compound & symmetry & theory & remark & reciprocal of the direction-averaged inverse hole effective mass [m0] \\
\hline
PbCd$_4$S$_5$ & C2/m, no. 12 & DFT (r2SCAN) & - & 0.496 \\
SrAu$_2$O$_4$ & I4$_1$/a, no. 88 & PW91 & doubtful & 2.739 \\